First-principles data

When Pt2ThB2C [I4/mmm] is calculated with r²SCAN, the ⟨q_Bader⟩(Th) is 2.11 e, the ⟨q_Bader⟩(Pt) is -0.68 e, the ⟨q_Bader⟩(B) is 0.91 e and the ⟨q_Bader⟩(C) is -2.57 e.

When WCrMg2O6 [P2_1/c] is calculated with r2SCAN+U, the ⟨q_Bader⟩(Mg) is 1.77 e, the ⟨q_Bader⟩(Cr) is 1.88 e, the ⟨q_Bader⟩(W) is 2.87 e and the ⟨q_Bader⟩(O) is -1.38 e.

We ran r2SCAN+rVV10 on C11H8AuCl2N [Cc] and found that its ⟨q_Bader⟩(N) is -1.25 e, its ⟨q_Bader⟩(H) is 0.09 e, its ⟨q_Bader⟩(Au) is 0.77 e, its ⟨q_Bader⟩(C) is 0.07 e and its ⟨q_Bader⟩(Cl) is -0.51 e.

When RbK3O6 [R-3c] is calculated with r²SCAN, the ⟨q_Bader⟩(Rb) is 0.87 e, the ⟨q_Bader⟩(K) is 0.86 e and the ⟨q_Bader⟩(O) is -0.57 e.

We ran r²SCAN on Rb3Er(PO4)2 [P-3m1] and found that its ⟨q_Bader⟩(Rb) is 0.88 e, its ⟨q_Bader⟩(Er) is 2.31 e, its ⟨q_Bader⟩(P) is 3.86 e and its ⟨q_Bader⟩(O) is -1.58 e.

When FeSrO3 [C222_1] is calculated with r2SCAN+U, the ⟨q_Bader⟩(Sr) is 1.65 e, the ⟨q_Bader⟩(Fe) is 1.92 e and the ⟨q_Bader⟩(O) is -1.19 e.

When Na2CdPO4F [Pnma] is calculated with r²SCAN, the ⟨q_Bader⟩(Na) is 0.89 e, the ⟨q_Bader⟩(Cd) is 1.41 e, the ⟨q_Bader⟩(P) is 3.86 e, the ⟨q_Bader⟩(O) is -1.56 e and the ⟨q_Bader⟩(F) is -0.83 e.

When RhUGe2 [Immm] is calculated with r²SCAN, the ⟨q_Bader⟩(U) is 1.56 e, the ⟨q_Bader⟩(Rh) is -0.95 e and the ⟨q_Bader⟩(Ge) is -0.30 e.

When ZnCeAsN [R-3m] is calculated with r²SCAN, the ⟨q_Bader⟩(Ce) is 1.96 e, the ⟨q_Bader⟩(Zn) is 0.56 e, the ⟨q_Bader⟩(As) is -1.05 e and the ⟨q_Bader⟩(N) is -1.48 e.

When CaPdAl3 [Pnma] is calculated with r²SCAN, the ⟨q_Bader⟩(Ca) is 1.32 e, the ⟨q_Bader⟩(Pd) is -3.57 e and the ⟨q_Bader⟩(Al) is 0.75 e.

We ran r2SCAN+U+rVV10 on MnAgNaBr4 [Imma] and found that its ⟨q_Bader⟩(Na) is 0.87 e, its ⟨q_Bader⟩(Ag) is 0.54 e, its ⟨q_Bader⟩(Mn) is 1.32 e and its ⟨q_Bader⟩(Br) is -0.68 e.

When TaCuBa2S6 [P-3m1] is calculated with r²SCAN, the ⟨q_Bader⟩(Ba) is 1.55 e, the ⟨q_Bader⟩(Cu) is 0.73 e, the ⟨q_Bader⟩(Ta) is 2.21 e and the ⟨q_Bader⟩(S) is -1.01 e.

We ran r2SCAN+rVV10 on PbFr2S3 [C2/m] and found that its ⟨q_Bader⟩(Fr) is 0.83 e, its ⟨q_Bader⟩(Pb) is 1.17 e and its ⟨q_Bader⟩(S) is -0.94 e.

When Zn2Mn [I4/mmm] is calculated with r²SCAN, the ⟨q_Bader⟩(Mn) is 0.41 e and the ⟨q_Bader⟩(Zn) is -0.21 e.

We ran r²SCAN on GaNiSr [P4/nmm] and found that its ⟨q_Bader⟩(Sr) is 1.25 e, its ⟨q_Bader⟩(Ni) is -0.57 e and its ⟨q_Bader⟩(Ga) is -0.68 e.

We ran r2SCAN+rVV10 on Cs3Cd2Br2Cl5 [I4/mmm] and found that its ⟨q_Bader⟩(Cs) is 0.86 e, its ⟨q_Bader⟩(Cd) is 1.20 e, its ⟨q_Bader⟩(Br) is -0.71 e and its ⟨q_Bader⟩(Cl) is -0.71 e.

When Ta4TiS8 [P6_3/mmc] is calculated with r²SCAN, the ⟨q_Bader⟩(Ti) is 1.69 e, the ⟨q_Bader⟩(Ta) is 1.66 e and the ⟨q_Bader⟩(S) is -1.04 e.

When PuBiYO2 [I4mm] is calculated with r²SCAN, the ⟨q_Bader⟩(Y) is 2.07 e, the ⟨q_Bader⟩(Bi) is -1.22 e, the ⟨q_Bader⟩(Pu) is 1.90 e and the ⟨q_Bader⟩(O) is -1.38 e.

When Zr2RuAg [P4/mmm] is calculated with r²SCAN, the ⟨q_Bader⟩(Zr) is 1.43 e, the ⟨q_Bader⟩(Ru) is -1.71 e and the ⟨q_Bader⟩(Ag) is -1.14 e.

We ran r²SCAN on In4Ni2Mg [R-3m] and found that its ⟨q_Bader⟩(Mg) is 1.45 e, its ⟨q_Bader⟩(Ni) is -0.83 e and its ⟨q_Bader⟩(In) is 0.05 e.

When La6Bi2Te3Se [C2/m] is calculated with r2SCAN+rVV10, the ⟨q_Bader⟩(La) is 1.52 e, the ⟨q_Bader⟩(Bi) is -1.63 e, the ⟨q_Bader⟩(Te) is -1.42 e and the ⟨q_Bader⟩(Se) is -1.59 e.

We ran r²SCAN on Zr3Gd4O12 [P1] and found that its ⟨q_Bader⟩(Gd) is 2.15 e, its ⟨q_Bader⟩(Zr) is 2.67 e and its ⟨q_Bader⟩(O) is -1.38 e.

When C2H6N2O [P2_12_12_1] is calculated with r2SCAN+rVV10, the ⟨q_Bader⟩(C) is 1.18 e, the ⟨q_Bader⟩(H) is 0.26 e, the ⟨q_Bader⟩(O) is -1.30 e and the ⟨q_Bader⟩(N) is -1.32 e.

We ran r²SCAN on CaB12H12 [C2/c] and found that its ⟨q_Bader⟩(Ca) is 1.62 e, its ⟨q_Bader⟩(B) is 0.50 e and its ⟨q_Bader⟩(H) is -0.64 e.

When Ni6MgSi4 [P-6m2] is calculated with r²SCAN, the ⟨q_Bader⟩(Mg) is 1.67 e, the ⟨q_Bader⟩(Ni) is -0.43 e and the ⟨q_Bader⟩(Si) is 0.23 e.

We ran r²SCAN on Ti3GeC [Cmcm] and found that its ⟨q_Bader⟩(Ti) is 1.30 e, its ⟨q_Bader⟩(Ge) is -1.74 e and its ⟨q_Bader⟩(C) is -2.16 e.

We ran r2SCAN+rVV10 on ScCs2Te3 [Cmcm] and found that its ⟨q_Bader⟩(Cs) is 0.77 e, its ⟨q_Bader⟩(Sc) is 1.64 e and its ⟨q_Bader⟩(Te) is -1.06 e.

When ZnZr6Sc [Amm2] is calculated with r²SCAN, the ⟨q_Bader⟩(Sc) is 1.28 e, the ⟨q_Bader⟩(Zr) is -0.01 e and the ⟨q_Bader⟩(Zn) is -1.23 e.

We ran r²SCAN on RbLiBeH4 [P21/m] and found that its ⟨q_Bader⟩(Rb) is 0.81 e, its ⟨q_Bader⟩(Li) is 0.89 e, its ⟨q_Bader⟩(Be) is 1.61 e and its ⟨q_Bader⟩(H) is -0.83 e.

When C15H14N2O3 [C2/c] is calculated with r2SCAN+rVV10, the ⟨q_Bader⟩(C) is 0.35 e, the ⟨q_Bader⟩(H) is 0.07 e, the ⟨q_Bader⟩(O) is -1.21 e and the ⟨q_Bader⟩(N) is -1.29 e.

When C16H9CrMnO7 [P-1] is calculated with r2SCAN+rVV10, the ⟨q_Bader⟩(Cr) is 1.19 e, the ⟨q_Bader⟩(Mn) is 1.05 e, the ⟨q_Bader⟩(H) is 0.10 e, the ⟨q_Bader⟩(C) is 0.34 e and the ⟨q_Bader⟩(O) is -1.22 e.

We ran r2SCAN+rVV10 on C9H12N2O3S [P-1] and found that its ⟨q_Bader⟩(C) is 0.36 e, its ⟨q_Bader⟩(H) is 0.17 e, its ⟨q_Bader⟩(O) is -1.27 e, its ⟨q_Bader⟩(N) is -1.35 e and its ⟨q_Bader⟩(S) is 1.27 e.